Computed values

We ran PBE0 on aluminum substituting for hafnium paired with strontium substituting for hafnium in o-hafnium dioxide [Pca21] and found that its binding energy (positive if they attract) (Al_Hf(-1) + Sr_Hf(-2) → Al_Hf–Sr_Hf(-3)) is 0.11 eV.
When carbon substituting for gallium paired with a vacancy on the nitrogen sublattice in wurtzite gallium(III) nitride is calculated with HSE (remark: C_Ga–v_N can rearrange into a lower defect), the binding energy (positive if they attract) (Fermi level at the valence band's top) is 1.01 eV, the binding energy (positive if they attract) (Fermi level at mid-gap) is 1.06 eV, the binding energy (positive if they attract) (Fermi level at the conduction band's bottom) is 1.85 eV and the binding energy (positive if they attract) (between neutral defects) is 1.85 eV.
We ran HSE on a vacancy on the silicon sublattice paired with a lithium interstitial defect in alpha-quartz silicon dioxide [P3221] (remark: the host may rearrange around v_Si–Li_i(+1)) and found that its binding energy (positive if they attract) (v_Si(0) + Li_i(+1) → v_Si–Li_i(+1)) is -0.09 eV.
We ran HSE on Mg on Al's site next to N on O's site in theta-Al2O3 [C2/m] (remark: Mg_Al–N_O(+3) has rearranged away from the named sites; the host may rearrange around Mg_Al–N_O(+3)) and found that its binding energy (positive if they attract) (Fermi level at the valence band's top) is 1.22 eV.
When germanium substituting for gallium paired with nitrogen substituting for oxygen in β-gallia [C2/m] is calculated with HSE, the binding energy (positive if they attract) (Ge_Ga(+1) + N_O(+1) → Ge_Ga–N_O(+2)) is -0.42 eV, the binding energy (positive if they attract) (Ge_Ga(+1) + N_O(0) → Ge_Ga–N_O(+1)) is 0.12 eV and the binding energy (positive if they attract) (Ge_Ga(+1) + N_O(-1) → Ge_Ga–N_O(0)) is 0.84 eV.
When a substitutional gallium atom paired with a substitutional gallium atom in diamond cubic silicon [Fd-3m] is calculated with r²SCAN, the binding energy (positive if they attract) (Ga_Si(-1) + Ga_Si(-1) → Ga_Si–Ga_Si(-2)) is -0.58 eV.
We ran r²SCAN on titanium substituting for aluminum paired with a hydrogen interstitial defect in wurtzite aluminum nitride and found that its binding energy (positive if they attract) (Ti_Al(+1) + H_i(+1) → Ti_Al–H_i(+2)) is -0.58 eV, its binding energy (positive if they attract) (Ti_Al(+1) + H_i(-1) → Ti_Al–H_i(0)) is 1.31 eV, its binding energy (positive if they attract) (Ti_Al(0) + H_i(-1) → Ti_Al–H_i(-1)) is 0.72 eV and its binding energy (positive if they attract) (Ti_Al(-1) + H_i(-1) → Ti_Al–H_i(-2)) is 0.09 eV.
We ran HSE on nitrogen substituting for oxygen paired with a vacancy on the lanthanum sublattice in hexagonal lanthanum(III) oxide [P-3m1] (remark: the host may rearrange around N_O–v_La(0); the host may rearrange around N_O(+3); N_O(+3) may not be converged) and found that its binding energy (positive if they attract) (N_O(+3) + v_La(-3) → N_O–v_La(0)) is 2.72 eV.
When silicon substituting for scandium paired with a hydrogen interstitial defect in cubic scandium(III) oxide [Ia-3] is calculated with HSE, the binding energy (positive if they attract) (Si_Sc(+1) + H_i(+1) → Si_Sc–H_i(+2)) is 0.16 eV, the binding energy (positive if they attract) (Si_Sc(+1) + H_i(-1) → Si_Sc–H_i(0)) is 0.30 eV and the binding energy (positive if they attract) (Si_Sc(-1) + H_i(-1) → Si_Sc–H_i(-2)) is -0.44 eV.
We ran HSE on chlorine substituting for carbon paired with vanadium substituting for silicon in 4H-silicon carbide and found that its binding energy (positive if they attract) (Cl_C(+3) + V_Si(0) → Cl_C–V_Si(+3)) is 1.12 eV, its binding energy (positive if they attract) (Cl_C(+2) + V_Si(0) → Cl_C–V_Si(+2)) is 2.31 eV, its binding energy (positive if they attract) (Cl_C(+2) + V_Si(-1) → Cl_C–V_Si(+1)) is 2.05 eV, its binding energy (positive if they attract) (Cl_C(+1) + V_Si(-1) → Cl_C–V_Si(0)) is 1.57 eV and its binding energy (positive if they attract) (Cl_C(0) + V_Si(-1) → Cl_C–V_Si(-1)) is 1.29 eV.
When N on O's site next to a vacancy of O in HfZrO4 [Pc] (an ordered alloy) is calculated with HSE (remark: a level of N_O–v_O may be missing), the binding energy (positive if they attract) (Fermi level at mid-gap) is 0.67 eV and the binding energy (positive if they attract) (between neutral defects) is 2.38 eV.
When germanium substituting for zirconium paired with tantalum substituting for zirconium in monoclinic zirconium oxide is calculated with HSE, the binding energy (positive if they attract) (Ge_Zr(+1) + Ta_Zr(+1) → Ge_Zr–Ta_Zr(+2)) is -0.07 eV, the binding energy (positive if they attract) (Ge_Zr(0) + Ta_Zr(+1) → Ge_Zr–Ta_Zr(+1)) is 0.20 eV and the binding energy (positive if they attract) (Ge_Zr(-2) + Ta_Zr(+1) → Ge_Zr–Ta_Zr(-1)) is 0.45 eV.
We ran HSE on fluorine substituting for oxygen paired with tin substituting for indium in bixbyite indium sesquioxide and found that its binding energy (positive if they attract) (Fermi level at the host's own trapped hole's level) is -0.60 eV, its binding energy (positive if they attract) (Fermi level at mid-gap) is -0.60 eV, its binding energy (positive if they attract) (Fermi level at the conduction band's bottom) is -0.60 eV and its binding energy (positive if they attract) (between neutral defects) is -0.60 eV.
When carbon substituting for phosphorus paired with a hydrogen interstitial defect in zinc-blende indium(III) phosphide [F-43m] is calculated with HSE, the binding energy (positive if they attract) (C_P(-1) + H_i(+1) → C_P–H_i(0)) is 1.37 eV.
When sodium substituting for calcium paired with a vacancy on the fluorine sublattice in calcium fluoride [Fm-3m] is calculated with HSE, the binding energy (positive if they attract) (Na_Ca(0) + v_F(+1) → Na_Ca–v_F(+1)) is 0.22 eV, the binding energy (positive if they attract) (Na_Ca(-1) + v_F(+1) → Na_Ca–v_F(0)) is 0.70 eV, the binding energy (positive if they attract) (Na_Ca(-1) + v_F(0) → Na_Ca–v_F(-1)) is 0.04 eV and the binding energy (positive if they attract) (Na_Ca(-1) + v_F(-1) → Na_Ca–v_F(-2)) is -0.66 eV.
We ran HSE on carbon substituting for silicon paired with a hydrogen interstitial defect in β-silicon nitride and found that its binding energy (positive if they attract) (C_Si(0) + H_i(+1) → C_Si–H_i(+1)) is 0.99 eV, its binding energy (positive if they attract) (C_Si(0) + H_i(-1) → C_Si–H_i(-1)) is 1.89 eV and its binding energy (positive if they attract) (C_Si(-2) + H_i(-1) → C_Si–H_i(-3)) is 1.32 eV.